Computed values

According to DFT (r2SCAN), BaN6 in Fddd (remark: doubtful) has a hole eff. mass (directional harmonic avg.) of 4.304 mₑ. At the TASK level, Ag3NbO4 in Imm2 (remark: doubtful) shows a hole eff. mass (directional harmonic avg.) of 1.566 mₑ. According to DFT (r2SCAN), Be4CdSSe4 in Imm2 has a hole eff. mass (directional harmonic avg.) of 0.438 mₑ, an arithmetic mean of the Voigt and Reuss shear moduli of 44.02 GPa, a Young's modulus E in the Hill approximation of 110.5 GPa, a ν_H of 0.256 and a longitudinal sound speed in the polycrystalline material of 5.500 km/s. According to DFT (r2SCAN), SrMg5Sb4 in P-3m1 has a hole eff. mass (directional harmonic avg.) of 0.241 mₑ. At the r2SCAN+D3(BJ) level, Na2SiSeO6 in R3 (remark: doubtful) shows a hole eff. mass (directional harmonic avg.) of 7.234 mₑ. At the DFT (r2SCAN) level, K2ThSnSeS3 in Pm (remark: doubtful) shows a hole eff. mass (directional harmonic avg.) of 0.610 mₑ. At the DFT (LDA) level, Hf3Te2SeH3I3 in Cm shows a hole eff. mass (directional harmonic avg.) of 0.621 mₑ and an excess enthalpy over a mechanical mixture of R3m HfTeHI and R3m HfSeHI of 1.936 meV atom⁻¹. At the DFT-PBEsol level, CaZn5O6 in P31m shows a hole eff. mass (directional harmonic avg.) of 0.719 mₑ, an arithmetic mean of the Voigt and Reuss shear moduli of 33.91 GPa, a Young's modulus E in the Hill approximation of 93.60 GPa, an elastic stiffness coefficient c11 of 179.9 GPa and an elastic stiffness coefficient c12 of 114.5 GPa. According to DFT (r2SCAN), Cu3AgGe2S4Te2 in P1 has a hole eff. mass (directional harmonic avg.) of 0.240 mₑ, a highest Γ-point phonon frequency of the simulation cell of 387.2 1/cm and an excess enthalpy over a mechanical mixture of Imm2 Ag2GeS2Te and Imm2 Cu2GeS2Te of 4.029 meV atom⁻¹. At the DFT-PBEsol level, InB3N4 in P-43m (remark: doubtful) shows a hole eff. mass (directional harmonic avg.) of 1.042 mₑ. At the DFT (r2SCAN) level, Zn3CdSSeTe2 in Cm shows a hole eff. mass (directional harmonic avg.) of 0.261 mₑ, a highest Γ-point phonon frequency of the simulation cell of 280.3 1/cm and an excess enthalpy over a mechanical mixture of I-42m Cd4SSeTe2 and I-42m Zn4SSeTe2 of 6.716 meV atom⁻¹. According to DFT (LDA), Ag2CdSiS4 in I-42m has a hole eff. mass (directional harmonic avg.) of 0.885 mₑ.